First-principles data

AgHg2AlSe4 in I-42m by HSE => calculated band gap 0.9 eV
CrTi$_4$N$_5$ in I4/m, double counting: following, bands: r2scan, kelvin: 600 by r2SCAN+DMFT at 600 K, paramagnetic, with an assumed rate for phonons (remark: with mostly assumed scattering) => resistivity at 600 K by DMFT 67 μΩ cm
SrY$_2$O$_4$ in Pnma by strained cells' levels (r2SCAN, without spin-orbit coupling) => electrons' deformation potential 2.3 eV
LiPbI$_3$ in Cmc2$_1$ by r2SCAN+rVV10, harmonic => lowest optical phonon at Γ (negative if imaginary) by r2SCAN 17 cm⁻¹, highest phonon at Γ without the LO shift by r2SCAN 304 cm⁻¹, lowest phonon among the waves that double the cell (negative if imaginary) by r2SCAN 3 cm⁻¹, most imaginary phonon (negative, or 0 if there is none) by r2SCAN 0 cm⁻¹, top of the phonon spectrum by r2SCAN 325 cm⁻¹, mean phonon frequency by r2SCAN 103 cm⁻¹
Cu$_2$S$_3$ in Fdd2, (120) surface by r2SCAN+rVV10 (remark: may be polar) => surface energy 0.5 J/m²
Ni$_3$Cu$_5$ in R$\bar{3}$m by r²SCAN => bulk modulus 182 GPa
Bi$_2$SnTe$_4$ in R$\bar{3}$m by HSE => calculated least direct gap 0.67 eV
TaRu$_2$ in Pnma, (111) surface by r2SCAN+rVV10 => surface energy 3.4 J/m²
CaAs$_2$O$_6$ in P$\bar{3}$1m by r2SCAN+rVV10 => formation energy -2.0 eV per atom
SrZr(BO3)2 in R-3, (01-12) surface by r2SCAN+rVV10 => ionization potential 7.5 eV
perovskite KTaO$_3$, (100) surface by r²SCAN => ionization potential 4.7 eV
Ti$_{10}$Ga$_3$Sb$_3$ in Fmm2 by PBEsol with the coupling to phonons => Sommerfeld coefficient γ 37.40 mJ/(mol K²)
Ru3Rh7 in P-6m2, start: PBEsol by G0W0@PBEsol => lifetime of electrons at 2 eV by G0W0 from PBEsol 3.8 fs, inelastic mean free path of electrons at 2 eV by G0W0 from PBEsol 3.1 nm, lifetime of holes at 2 eV by G0W0 from PBEsol 3.6 fs, inelastic mean free path of holes at 2 eV by G0W0 from PBEsol 1.0 nm, inelastic mean free path of electrons at 5 eV by G0W0 from PBEsol 2.1 nm
stannite-type CuZn$_2$GaS$_4$ by PBEsol, with HSE06's band energies => weighted electron mobility, the mobility times the density-of-states mass to the power 3/2 52 cm²/(V s), electron mobility along c 560 cm²/(V s)
Mg3Ga in Pm-3m by r²SCAN => shear modulus 26 GPa, Young's modulus 66 GPa
La$_3$RuIn in Ama2, without spin polarization by r²SCAN => density 6.59 g/cm³, cohesive energy 4.52 eV/atom, states at Fermi level 0.726 per eV per atom
ilmenite-type MnGeO3 in R-3, temperature: 300 by HSE (remark: without scattering by spins) => lattice thermal conductivity in its best direction at 300 K by the Boltzmann equation in HSE06 11.32 W/(m K), mean lattice thermal conductivity with one isotope of each element at 300 K by the Boltzmann equation in HSE06 10.19 W/(m K), lattice thermal conductivity along a at 300 K by the Boltzmann equation in HSE06 11.32 W/(m K), lattice thermal conductivity along b at 300 K by the Boltzmann equation in HSE06 11.32 W/(m K), lattice thermal conductivity along c at 300 K by the Boltzmann equation in HSE06 7.71 W/(m K)
Ga$_2$GeSe in I$\bar{4}$2d by Boltzmann equation in r2SCAN => share of the lattice thermal conductivity that is tunnelling between modes at 300 K by the Boltzmann equation in r2SCAN 1.94 %, ratio of the best direction's lattice thermal conductivity to the worst's at 300 K by the Boltzmann equation in r2SCAN 1.03, lattice thermal conductivity in its worst direction at 300 K by the Boltzmann equation in r2SCAN 9.63 W/(m K), mean width of the phonons, as a share of their frequency, at 300 K by the Boltzmann equation in r2SCAN 1.16 %, mean lattice thermal conductivity at 300 K by the Boltzmann equation in r2SCAN 9.82 W/(m K), mean lattice thermal conductivity in r2SCAN at 300 K in grains of 20 nm 2.75 W/(m K)
AgMgInTe$_3$ in Cm by r2SCAN+rVV10 => bulk modulus 42 GPa
wurtzite MgTe in P6$_3$mc by r2SCAN+rVV10 => lattice thermal conductivity along a at 300 K by the Boltzmann equation in r2SCAN 12.58 W/(m K), lattice thermal conductivity along b at 300 K by the Boltzmann equation in r2SCAN 12.58 W/(m K), lattice thermal conductivity along c at 300 K by the Boltzmann equation in r2SCAN 15.16 W/(m K), free path beyond which half of the heat is carried at 300 K by the Boltzmann equation in r2SCAN 102.8 nm, mean lattice thermal conductivity with one isotope of each element at 300 K by the Boltzmann equation in r2SCAN 14.01 W/(m K), share of the heat-carrying phonons' scattering that is by four-phonon collisions at 300 K by the Boltzmann equation in r2SCAN 20.8 %
Tb$_6$As$_5$ in C2/m by r²SCAN => resistivity at 300 K 28 μΩ cm
KCuHfSe3 in Cmcm, temperature: 300, mass of: Hf, mass: 91.2 by Boltzmann equation in the hybrid HSE06, with Hf's mass set to 91.2 => mean lattice thermal conductivity at 300 K by the Boltzmann equation in HSE06, with one element's mass changed 1.75 W/(m K), lattice thermal conductivity in its best direction at 300 K by the Boltzmann equation in HSE06, with one element's mass changed 2.53 W/(m K), lattice thermal conductivity in its worst direction at 300 K by the Boltzmann equation in HSE06, with one element's mass changed 0.51 W/(m K), ratio of the best direction's lattice thermal conductivity to the worst's at 300 K by the Boltzmann equation in HSE06, with one element's mass changed 5.00, mean lattice thermal conductivity with one isotope of each element at 300 K by the Boltzmann equation in HSE06, with one element's mass changed 1.76 W/(m K), mean width of the phonons, as a share of their frequency, at 300 K by the Boltzmann equation in HSE06, with one element's mass changed 3.90 %
Dy$_2$Tl in Pmmn by r²SCAN (remark: 4f moments left out; the magnetic order is undecided) => net magnetic moment 0.3 μB per atom
LiCl in P63mc, (10-10) surface by r²SCAN => surface energy 0.2 J/m²
Li$_5$Sr$_3$Ag$_2$ in P4/mbm by anisotropic Eliashberg theory in r2SCAN => superconducting temperature by anisotropic Eliashberg theory in r2SCAN, with any correction for spin-orbit coupling 0.0 K
Ba$_4$ZnO in Cmcm, (310) surface by r²SCAN => surface energy 0.3 J/m²
Sr$_7$Sn$_3$O$_2$ in Cmmm by r²SCAN => net magnetic moment 0.0 μB per atom
AgMg$_2$InS$_4$ in Cm by PBEsol, with HSE06's band energies => size of the Seebeck coefficient with 10¹⁸ holes per cm³, by that model 600 μV/K, holes' density-of-states mass on HSE06's bands 2.90 mₑ
Li$_3$BS$_3$ in Pnma by r²SCAN => shear modulus 13 GPa, Young's modulus 34 GPa
ZrAg2 in I4/mmm by r²SCAN => largest atomic moment 0.37 μB, magnetisation 0.00 T, size of the spin polarisation at Fermi level 0.00 %, lead of parallel spins over the best other order -6.5 meV per magnetic atom
tetragonal TlSe in I4/mcm, (110) surface by r²SCAN (remark: may be polar) => surface energy 0.5 J/m²
pyrochlore Sm$_2$Ti$_2$O$_7$ by DD-r2SCANH (remark: 4f levels left out) => excess of the least direct gap over the band gap by DD-r2SCANH 0.00 eV